DFT results

[PBEsol] MoW₂, (001) slab, thickness ~14 Å, Ru replacing the outermost W atoms: ⟨d_NN⟩ = 2.631 Å, thickness d from the bottommost to the topmost atom = 11.92 Å, first-neighbor distance from a substitutional site to the film's host atoms = 2.523 Å
[PBEsol] tetragonal InN₄Sc₂Y [I-4m2], (100)-oriented surface, 9.2 Å slab: ⟨d_NN⟩ = 2.207 Å, slab thickness d between the centres of the outermost atoms = 7.141 Å, closest atom–atom distance = 2.134 Å
[PBE] monoclinic AlGaLi₂O₄ [C2/m], (010)-oriented surface, 4.3 Å slab: ⟨d_NN⟩ = 1.877 Å, slab thickness d between the centres of the outermost atoms = 2.963 Å, closest atom–atom distance = 1.748 Å
[PBEsol] S₅SeW₃, two-dimensional (2D) nanosheet: ⟨d_NN⟩ = 2.412 Å, thickness d from the bottommost to the topmost atom = 3.296 Å, unit cell dimension a = 5.481 Å, average nearest-neighbor distance around W (CN = 6) = 2.420 Å
[PBEsol] trigonal CoCuSn₂ [P-3m1], (10-10)-oriented surface, 13.8 Å slab: ⟨d_NN⟩ = 2.514 Å, slab thickness d between the centres of the outermost atoms = 12.26 Å, closest atom–atom distance = 2.477 Å
[PBEsol] trigonal MgO₄Zn₃ [P3m1], (11-20)-oriented surface, 4.9 Å slab: ⟨d_NN⟩ = 1.899 Å, slab thickness d between the centres of the outermost atoms = 3.290 Å, closest atom–atom distance = 1.854 Å
[PBEsol] hexagonal PTa [P-6m2], (11-20)-oriented surface, 6.6 Å slab: ⟨d_NN⟩ = 2.458 Å, slab thickness d between the centres of the outermost atoms = 5.062 Å, closest atom–atom distance = 2.435 Å
[PBE+D3(BJ)] rhombohedral SSeTi [R3m], two-dimensional (2D) nanosheet, 2L: ⟨d_NN⟩ = 2.470 Å, thickness d from the bottommost to the topmost atom = 9.138 Å, mean interlayer spacing ⟨d⟩ = 6.012 Å